## Pb9As4S15 in R3m
r²SCAN+rVV10 results
density: 6.17 g/cm^3
cohesive energy of the solid: 3.58 eV atom⁻¹
expt.: density = 6.17 g/cm³ (gratonite, X-ray density)

## La2RuOs3 in R-3m
DFT-PBEsol results
density: 14.09 g/cm^3
total density of states (TDOS) at EF: 1.22 per eV per atom

## KLiZnS2 in P3m1
DFT (r2SCAN) results
density: 2.81 g/cm^3
decomposition energy ΔEd (compound minus competing phases): 34 meV/atom
cohesive energy of the solid: 3.24 eV atom⁻¹

## ScZrTi2Ni2 in Pmc2_1
DFT (r2SCAN) results
density: 5.77 g/cm^3
decomposition energy ΔEd (compound minus competing phases): 3 meV/atom
cohesive energy of the solid: 5.06 eV atom⁻¹
total density of states (TDOS) at EF: 0.61 per eV per atom

## LiTi2O4 in Imm2
DFT-PBEsol results
density: 4.04 g/cm^3
total density of states (TDOS) at EF: 0.20 per eV per atom

## CsMoO2(AsO4) in Fddd
DFT (r2SCAN) results
density: 4.41 g/cm^3
decomposition energy ΔEd (compound minus competing phases): 3 meV/atom
cohesive energy of the solid: 4.78 eV atom⁻¹

## DyMgPb in I4/mmm
DFT (r2SCAN) results
density: 8.36 g/cm^3
decomposition energy ΔEd (compound minus competing phases): -84 meV/atom
total density of states (TDOS) at EF: 0.31 per eV per atom

## BC6N in P222_1
r²SCAN+D4 results
density: 3.51 g/cm^3
decomposition energy ΔEd (compound minus competing phases): 321 meV/atom

## CsNbO3 in Pbcm
DFT (r2SCAN) results
density: 4.33 g/cm^3
decomposition energy ΔEd (compound minus competing phases): 108 meV/atom
cohesive energy of the solid: 5.75 eV atom⁻¹

## Ba2MgF6 in Fm-3m
DFT (r2SCAN) results
density: 5.16 g/cm^3
decomposition energy ΔEd (compound minus competing phases): 64 meV/atom
cohesive energy of the solid: 5.24 eV atom⁻¹

## RaNbO3 in Pm-3m
DFT (r2SCAN) results
density: 8.56 g/cm^3
decomposition energy ΔEd (compound minus competing phases): -14 meV/atom
cohesive energy of the solid: 6.30 eV atom⁻¹
total density of states (TDOS) at EF: 0.26 per eV per atom

## BaCu5ZnP2 in P4/mmm
DFT (r2SCAN) results
density: 6.64 g/cm^3
decomposition energy ΔEd (compound minus competing phases): -7 meV/atom
cohesive energy of the solid: 3.74 eV atom⁻¹
total density of states (TDOS) at EF: 0.21 per eV per atom

## Pb2O in P42/mnm
rev-vdW-DF2 results
density: 10.27 g/cm^3
decomposition energy ΔEd (compound minus competing phases): 272 meV/atom
total density of states (TDOS) at EF: 0.36 per eV per atom
expt.: Pb2O (amorphous): density = 8.34 g/cm³

## SrCa2N2 in P-3m1
DFT (r2SCAN) results
density: 3.51 g/cm^3
decomposition energy ΔEd (compound minus competing phases): 38 meV/atom

## Mn2Fe2N in P4/mmm
DFT (r2SCAN) results
density: 6.82 g/cm^3
decomposition energy ΔEd (compound minus competing phases): 116 meV/atom
cohesive energy of the solid: 4.30 eV atom⁻¹
total density of states (TDOS) at EF: 0.40 per eV per atom

## Na2ZrCl6 in P21/c
DFT (r2SCAN) results
density: 2.52 g/cm^3
decomposition energy ΔEd (compound minus competing phases): -28 meV/atom
cohesive energy of the solid: 3.87 eV atom⁻¹
expt.: Na2ZrCl6 (P-3m1): density = 2.34 g/cm³